{"compound": "bare Cu(111) slab", "system": "reaction RuO4 → RuO4* (between the inhibitors) at a full inhibitor layer of butanoic acid (bound by nPrCOOH → C4H7O2* + ½ H2; 6.1 per nm²), 1.48 nm² cell", "method": "r2SCAN+rVV10", "remark": "not checked against measurements; the inhibitors move aside, over an unknown barrier; the top may be a constrained point on the way into the layer", "energy of the transition state with respect to the separated reactants [eV]": 0.80}
{"compound": "gaseous CFCl", "system": "name: chlorofluoromethylene", "method": "PBE0-D3(BJ)//ωB97X-D3(BJ)", "IE_v [eV]": 10.78, "first adiabatic ionization energy [eV]": 9.90}
{"compound": "Pd", "space_group": "Fm-3m", "system": "Cl trapped at a vacancy, Cl next to 12 Pd, including the vacancy's formation, Cl taken from Cl2 gas", "method": "r2SCAN+rVV10 on rescaled r2SCAN geometries", "remark": "not checked against measurements; run without spin, though r2SCAN would give the crystal moments", "solution energy E_sol excluding zero-point energy [eV]": 1.10, "solution energy including r2SCAN zero-point energy [eV]": 1.10}
{"compound": "Ir adatom on free-standing DV-graphene with 4 rim C atoms exchanged for O", "system": "at its deepest site", "method": "r2SCAN+rVV10", "remark": "the spin state depends on the k-mesh; a lower state that displaces an atom of the sheet isn't counted", "m_Hirshfeld(Ir) [μ_B]": 0.00, "net magnetic moment (spin) [μ_B]": 0}
{"compound": "S in place of one Al atom 2.2 Å below the Al/Ir-terminated IrAl(110) surface", "method": "rev-vdW-DF2", "h_S above the clean-surface top atomic plane [Å]": -1.86, "S offset from the lattice site [Å]": 0.45, "nearest S–Ir separation [Å]": 2.28, "S Bader charge [e]": -0.22, "Δr_max (host atoms) [Å]": 0.19}
{"compound": "surface reaction CH₃CH(ads) + O(ads) → CH₂CH(ads) + OH(ads) on Mo(110)", "method": "harmonic transition-state theory on RPBE//rev-vdW-DF2", "log10 of the forward reaction rate per site in s⁻¹ at unit coverages and 200 °C": -0.7, "log10 of the forward reaction rate per site in s⁻¹ at unit coverages and 300 °C": 1.7, "log10 of the forward reaction rate per site in s⁻¹ at unit coverages and 400 °C": 3.3, "log10 of the reverse rate coefficient in s⁻¹ per surface site at 300 °C, for unit coverages of the reacting species": 6.3}
{"compound": "the aqueous oxidation of the Si-Si bond of Si(OH)3-SiH3 (a cluster model of silicon) by H2O2 with H3O⁺", "system": "3 further explicit waters, etchant at 1 mol/L, its parts already together, multistep oxidation", "method": "ωB97M-V/SMD//B3LYP-D4", "remark": "this method missed its lab check; the change with temperature is unreliable", "free energy of activation ΔG_act (80 °C, max. rise from reactants or any prior minimum) [kJ/mol]": 104.0, "base-10 logarithm of the per-bond Eyring rate in s⁻¹ at 80 °C and a pre-associated etchant concentration of 1 mol L⁻¹": -2.5}
{"compound": "gas-phase DI channel e⁻ + SiH₃Cl → 2e⁻ + SiH₃⁺ + Cl", "method": "r2SCAN-D4//ωB97X-D3(BJ)", "remark": "not checked against measurements", "thermochemical reaction threshold ΔE(0 K) [eV]": 12.86}
{"compound": "C in place of Si close to the boundary between the SiO₂ film and the 4H-SiC(11̄00) substrate", "system": "2.0 Å into the 4H-SiC from interface 1, at a site bonded to 4 C", "method": "DFT (r2SCAN)", "remark": "one site in one model; one charge is only metastable; includes a wider rearrangement of the stack; the same calculation in HSE06 missed its lab check", "trap energy ET − EV for the +2/+1 transition, with EV of 4H-SiC [eV]": -1.40}
{"compound": "amorphous SiO₂ surface with an OH density of 4.1 nm⁻²", "system": "reaction O-[C3H9Si]* + Hf(OiPr)4 → O-Hf(OiPr)3* + [C3H9Si]OiPr (Hf(OiPr)4 = tetraisopropoxohafnium) at a full inhibitor layer of (dimethylamino)trimethylsilane (bound by SiMe3(NMe2) + H* → SiC3H9* + C2H7N; 2.8 per nm²), 1.45 nm² cell, gas at 10 Pa", "method": "transition-state theory on r2SCAN+rVV10", "remark": "not checked against measurements; an unconfirmed saddle; one patch of a glass that a learned potential made; the separated products may be too high; the slab has a lower form; with estimated vibrations", "log10 of the net rate per site in s⁻¹ at 150 °C, ignoring competing reactions": -22.1, "log10 of the net rate per site in s⁻¹ at 250 °C, ignoring competing reactions": -19.1, "log10 of the net rate per site in s⁻¹ at 350 °C, ignoring competing reactions": -17.1}
{"compound": "Ca/Si co-substituted wurtzite AlN with cation-site fractions of 16.7% Ca and 16.7% Si", "system": "(0001) film at +1% biaxial strain, one quasi-random Al32Ca8Si8N48 cell", "method": "r2SCAN+rVV10", "average Z*_Born(Al) for directions perpendicular to c [e]": 2.59, "mean Z*zz of Al (z ∥ c) [e]": 2.71, "average Z*_Born(Ca) for directions perpendicular to c [e]": 2.18, "mean Z*zz of Ca (z ∥ c) [e]": 2.22, "average Z*_Born(Si) for directions perpendicular to c [e]": 3.11, "mean Z*zz of Si (z ∥ c) [e]": 3.15}
{"compound": "unsupported 6-cation-layer slab model of the rutile (P42/mnm) TiO₂ (101) surface", "system": "2×1 cell, with 1 NH3 taken up on each face per 50 Å² cell", "method": "r2SCAN+rVV10", "remark": "not checked against measurements; these methods wrongly put other TiO2 phases below rutile", "excess energy over bulk rutile (space group P42/mnm) and isolated NH₃ at 0 K [meV per cation]": 253.4}
{"compound": "the gas-phase reaction MoOCl4 → MoOCl3 + Cl", "method": "a collision-limit estimate on ωB97M-V//PBE0-D3(BJ) with Lindemann falloff", "remark": "not checked against measurements", "log₁₀ kub (s⁻¹), upper bound at T = 300 °C and p(N₂) = 100 Pa": -0.9}
{"compound": "2-atom Cu cluster on Ru(0001), with a full layer of H in fcc hollows", "system": "lowest form found, unreacted with the surface", "method": "DFT (PBEsol)", "remark": "the same calculation in r2SCAN+rVV10 missed its lab check; rests on an intact structure that is metastable against reacting with the surface", "Eb/n relative to isolated adatoms (positive = attractive) [eV]": 0.19, "detachment energy of one atom to an isolated adatom [eV]": 0.38, "E_form per atom (vs. bulk metal) [eV]": 1.07, "average binding energy per atom of the supported cluster, free-atom reference (positive = bound) [eV]": 3.01}
{"compound": "2L MoSi₂N₄ (parallel, AbBcBbA BcCaCcB)", "system": "sites lettered from the bottom, anions in capitals, doped by two symmetric gates, carriers at 300 K, atoms held fixed", "method": "DFT-LDA", "remark": "not checked against measurements", "fraction of carriers in layer 1 from the bottom at a hole density of 3×10¹³ cm⁻²": 0.60, "fraction of carriers in layer 2 from the bottom at a hole density of 3×10¹³ cm⁻²": 0.40, "fraction of carriers in layer 1 from the bottom at a hole density of 1×10¹³ cm⁻²": 0.73, "fraction of carriers in layer 2 from the bottom at a hole density of 1×10¹³ cm⁻²": 0.27, "fraction of carriers in layer 1 from the bottom at a hole density of 0.3×10¹³ cm⁻²": 0.87, "fraction of carriers in layer 2 from the bottom at a hole density of 0.3×10¹³ cm⁻²": 0.13}
{"compound": "amorphous InGaZnO_x (In/Ga/Zn molar ratio 3/1/2)", "system": "In atom (neighbours O at 2.11, 2.13, 2.27, 2.30 and 2.34 Å; H at 1.85 Å; nearest metal Zn at 3.05 Å; 1.85 Å from the defect) at an O vacancy holding one H (charge -1; as H on metal; the missing O was bonded to 4 In; nearest metals In at 1.9 Å, In at 2.0 Å, In at 2.3 Å, In at 2.3 Å and Ga at 3.5 Å)", "method": "LAK ΔSCF on r2SCAN geometries", "remark": "not checked against measurements; a learned potential made the glass; metals trap two of the electrons, and in HSE06 such forms are almost never as stable as charge +1; without the cell's charged background, about 0.2 eV higher per unit of positive charge", "XPS chemical shift ΔEb of the In 3d level relative to its mean in the defect-free film [eV]": 0.13}
{"compound": "elementary step C₂H₅* → C₂H₄* + H* at the Al/Co-terminated (110) surface of CoAl", "method": "harmonic transition-state theory on rev-vdW-DF2", "remark": "this method missed its lab check on barriers", "log10 of the forward rate constant in s⁻¹ at 200 °C": 11.3, "log10 of the forward rate constant in s⁻¹ at 300 °C": 11.5, "log10 of the forward rate constant in s⁻¹ at 400 °C": 11.6, "log10 of the reverse rate coefficient in s⁻¹ per surface site at 300 °C, for unit coverages of the reacting species": 4.8}
{"compound": "low-density amorphous InGaZnO₄ (5.53 g/cm³)", "system": "O atom (bonded to 2 In and 1 Ga; 2.87 Å from the defect) at interstitial H (charge -1; as H on metal; nearest metals Ga at 1.6 Å, Zn at 1.7 Å, Ga at 3.1 Å, Ga at 3.1 Å and Ga at 3.1 Å)", "method": "DFT (r2SCAN)", "remark": "not checked against measurements; a learned potential made the glass; usually not the lowest form at this charge; without the cell's charged background, about 0.2 eV higher per unit of positive charge; with the core hole its sign may differ", "O 1s binding energy shift in the initial-state approximation, relative to the O mean in the pristine film [eV]": 0.30, "initial-state O 1s core-level binding energy shift relative to the same atom in the defect-free structure [eV]": 0.38}
{"compound": "dissociative attachment of a free electron to MoH₂F (gas phase, products MoHF⁻ and H)", "method": "r2SCAN-D4//ωB97X-D3(BJ)", "remark": "not checked against measurements", "thermochemical reaction threshold ΔE(0 K) [eV]": 1.34}
{"compound": "GaN(0001), with OH on three in four of the top Ga atoms and H2O on the rest", "system": "reaction SiMe3(NMe2) → SiC5H15N(H)* (in which the surface's O-H bond parts, with what it took from the surface in brackets; SiMe3(NMe2) = (dimethylamino)trimethylsilane), 1.05 nm² cell, gas at 10 Pa", "method": "transition-state theory on rev-vdW-DF2//r2SCAN+rVV10", "remark": "this method missed its lab check on sticking probabilities; no saddle was found; the polar slab has an unscreened field; the slab has a lower form", "log10 of the forward turnover frequency in s⁻¹ at 250 °C, neglecting the reverse reaction": 4.2}
{"compound": "surface reaction CCH₂CH₂CH(O)CHC(ads) + O(ads) → CCHCH₂CH(O)CHC(ads) + OH(ads) on W(110)", "method": "harmonic transition-state theory on r2SCAN+rVV10//rev-vdW-DF2", "remark": "the same calculation in rev-vdW-DF2 missed its lab check on barriers", "log10 of the forward reaction rate per site in s⁻¹ at unit coverages and 200 °C": -2.8, "log10 of the forward reaction rate per site in s⁻¹ at unit coverages and 300 °C": 0.0, "log10 of the forward reaction rate per site in s⁻¹ at unit coverages and 400 °C": 1.9, "log10 of the reverse rate coefficient in s⁻¹ per surface site at 300 °C, for unit coverages of the reacting species": 9.2}
{"compound": "hydroxylated (0001) surface of α-Al₂O₃ with a bridging OH density of 15.3 nm⁻²", "system": "F atom (bonded to Hf; accepting an H bond from O; one of 3 alike) of intact adsorbed HfF4, coverage 0.73 per nm²", "method": "HSE06 ΔSCF on r2SCAN+rVV10 geometries", "remark": "not checked against measurements", "F 1s XPS chemical shift referenced to the F atom bonded to Hf in the free HfF₄ molecule [eV]": -4.47}
{"compound": "gas-phase dissociative ionization e⁻ + OsMe4 → OsMe3 + CH3⁺ + 2 e⁻", "method": "ωB97M-V//ωB97X-D3(BJ)", "remark": "not checked against measurements", "thermochemical reaction threshold ΔE(0 K) [eV]": 12.65}
{"compound": "AlMe3 adsorbed on AlN(10-10), with one NH2 on each top Al and one H on each top N", "system": "coverage 1.08 per nm², intact", "method": "rev-vdW-DF2//r2SCAN+rVV10", "remark": "not checked against measurements; counts from the monomer, though the vapour can be largely dimers", "adsorption energy (negative if bound) [eV]": -1.23}